Calculated properties

the gas-phase dissociation NbF5(py)⁺ → NbF4(py) + F⁺, py: pyridine
functional: ωB97M-V//ωB97X-D3(BJ)
remark: not checked against measurements
E_diss at 0 K: 12.58 eV

gas-phase dissociation Te(NEt2)(OH)⁻ → Te(OH)⁻ + NEt2
functional: ωB97M-V//ωB97X-D3(BJ)
remark: not checked against measurements
E_diss at 0 K: 0.76 eV

gas-phase dissociation LaCl3(py)⁻ → LaCl2(py) + Cl⁻, py: pyridine
functional: ωB97M-V//ωB97X-D3(BJ)
remark: not checked against measurements
E_diss at 0 K: 2.90 eV

gas-phase dissociation TaCl2(OH)⁻ (rearranged) → TaCl2 + OH⁻
functional: ωB97M-V//ωB97X-D3(BJ)
remark: not checked against measurements; a ground state's spin is unsure
E_diss at 0 K: 4.74 eV

the gas-phase dissociation SbH(NEtMe)2⁻ → SbH(NEtMe)⁻ + NEtMe
functional: ωB97M-V//ωB97X-D3(BJ)
remark: not checked against measurements; the ion is at best metastable
E_diss at 0 K: 0.96 eV

the gas-phase dissociation MoO2H(iPr-amd)⁺ (rearranged) → Mo(O)H(iPr-amd)⁺ + O, iPr-amd: N,N'-diisopropylacetamidinato
functional: ωB97M-V//ωB97X-D3(BJ)
remark: not checked against measurements
E_diss at 0 K: 6.50 eV

InCl₃(CO)⁻(g, loosely bound complex) → InCl₃⁻(g) + CO(g)
functional: ωB97M-V//ωB97X-D3(BJ)
remark: not checked against measurements
E_diss at 0 K: 0.05 eV

gas-phase dissociation W(CO)5(NMe3)⁻ → W(CO)5⁻ + NMe3
functional: ωB97M-V//ωB97X-D3(BJ)
remark: not checked against measurements
E_diss at 0 K: 0.13 eV

AsCl₂(NiPr₂)⁺ → Cl⁺ + AsCl(NiPr₂) in the gas phase
functional: ωB97M-V//ωB97X-D3(BJ)
remark: not checked against measurements; the ion is at best metastable
E_diss at 0 K: 8.32 eV

the gas-phase dissociation V(NtBu)Cl3⁻ → V(NtBu)Cl2 + Cl⁻
functional: ωB97M-V//ωB97X-D3(BJ)
remark: not checked against measurements; the double hybrid and the other functionals disagree
E_diss at 0 K: 2.75 eV

gas-phase dissociation P(OH)(OiPr)2⁻ (in loosely held pieces) → P(OiPr)2 + OH⁻
functional: ωB97M-V//ωB97X-D3(BJ)
remark: not checked against measurements
E_diss at 0 K: 2.82 eV

gas-phase dissociation SnH(NMe2)2⁺ → SnH(NMe2) + NMe2⁺ (rearranged)
functional: ωB97M-V//ωB97X-D3(BJ)
remark: not checked against measurements
E_diss at 0 K: 0.40 eV